Computed values

Crystal  Space group  Case  Theory  Result
Mg1 S5 Sn4  I4/m, #87  -  DFT-r2SCAN  electron band mass 0.35 mₑ
C6 Si5 Sn1  P-4m2, #115  -  DFT-PBEsol  cell volume per atom 11.2 Å³ per atom
Ag1 Mg1 Te4 Zn2  Ama2, #40  -  DFT-PBEsol  bulk modulus 46 GPa
K2CuAuC4  P4/mmm  -  DFT (LDA)  Hill-averaged shear modulus GH 21.33 GPa; E_VRH 56.05 GPa; C11 39.48 GPa; C12 26.97 GPa; C13 4.18 GPa
Ti2Ni4SnGa  P4/mmm  -  MS1  E_f -0.39 eV/atom
Cd3 Hg2 Te5  R3m, #160  (11-20) in-plane biaxial strain of +2%  DFT-HSE06  computed minimum direct band gap 0.544 eV; energy difference ΔE with respect to the unstrained lattice 5.685 meV/atom; mean in-plane stress σ∥ (positive = tensile) 1.349 GPa
Co1 O2 S2 Sr2 Zn1  P3m1, #156  -  optB88-vdW  largest single-site spin moment (m_max) 2.423 μB
Co3 Nb3 Pt2  Pmm2, #25  -  MACE-MPA-0 (machine-learned potential)  cell volume per atom 15.0 Å³ per atom